Simulation summary

According to HSE06 hybrid DFT, the point defect Cd_Nb in A15 IrNb3 (1 of 24 replaced) (remark: doubtful) has a substitution energy of 1.77 eV. According to TM, the point defect Bi_Ta in rock salt TaC (space group Fm-3m) (1 of 27 replaced) has a substitution energy of 7.06 eV.